DFT results

Crystal & Space group & System & Theory & Remark & Result \\
\hline
ordered Hf0.75Ti0.25O2 & P-1 & V_O, 2i Wyckoff site with reduced coordinates (0.43, 0.66, 0.92) & HSE06 & further charges may be stable & emission linewidth at 300 K for hole capture by the +1 charge state 0.71 eV \\
discandium trisulfide & R-3 & (0001) face, outermost layer half a plane of Sc, subsurface 3 S & r²SCAN & - & depth of empty surface states below the conduction band minimum 0.13 eV; half the trace of the surface stress tensor (tensile positive) -0.4 N/m \\
Ba3Ti2O7 & Fmm2 & interstitial H & DD-RSH-CAM & - & (+/−) transition level above the valence band 4.11 eV; (+/−) transition level below the conduction band 0.92 eV \\
rock-salt SrSe & Fm-3m & - & r2SCAN+rVV10 with HSE06 band edges & - & p-type limit of EF − EV -0.61 eV; EC − EF at the n-type dopability limit -1.46 eV \\
Y4Mg2C & Cmmm & (110) face, outermost layer Mg, subsurface Y & r²SCAN & - & workfunction 3.24 eV \\
bismuth orthoniobate & Pnna & (100) face, outermost layer 2 O, subsurface NbO2 & r²SCAN & - & depth of empty surface states below the conduction band minimum 0.23 eV; half the trace of the surface stress tensor (tensile positive) 1.4 N/m \\
ZnTa2N4 & Fd-3m & (110) face, outermost layer half a plane of N, subsurface half a plane of Ta, half a plane of N and ZnTaN2, from the bulk band edges & HSE06 & - & ionization energy 5.89 eV \\
1T-platinum disulphide & - & (0001) face, outermost layer S, subsurface Pt & r2SCAN+rVV10 & - & surface energy per unit area 0.19 J/m^2 \\
gallium monoarsenide & - & Cl_i, in the growth limit that most favours this defect & r2SCAN with HSE06 band edges & - & defect formation energy at mid-gap 3.36 eV \\
AlTeSe4 & P2/m & - & r2SCAN+rVV10 & - & Fermi-level density of states g(EF) in the presence of SOC 0.31 per eV per atom \\
strontium tin oxide & Cmcm & H_i, in the growth limit that most favours this defect & r2SCAN with HSE06 band edges & - & defect formation energy at mid-gap -0.18 eV \\
aluminium nitride & - & S_N–Zn_Al & PBE0 & - & binding energy (positive means attraction) for (S_N–Zn_Al)[+] from S_N[+] + Zn_Al[0] 0.45 eV; binding energy (positive means attraction) for (S_N–Zn_Al)[0] from S_N[+] + Zn_Al[−] 1.02 eV \\
ZrS2 & P63mc & F on S's site, site 2a at 0 0 0.12 & DD-RSH-CAM & - & (+/0) donor level above the valence band 1.96 eV; donor ionization energy (+/0) 0.02 eV \\
TlMo6O17 & P-3m1 & (0001) surface, ending in half a plane of Tl over O & r²SCAN & - & workfunction 4.72 eV \\
BiInS3 & P21/m & Co on In's site, in the growth that favours it most & r2SCAN+rVV10 with HSE06 band edges & - & E_f(q = +3, EF = E_VBM) 0.07 eV; E_f(q = +2, EF = E_VBM) 0.21 eV; E_f(q = +1, EF = E_VBM) 1.22 eV; E_f(q = 0, EF = E_VBM) 1.00 eV; E_f(q = -1, EF = E_VBM) 2.04 eV; E_f(q = -2, EF = E_VBM) 3.85 eV \\
erbium digermanate & P41212 & Ge_i, in the growth limit that most favours this defect & r2SCAN with HSE06 band edges & further charges may be stable & defect formation energy at mid-gap 3.02 eV \\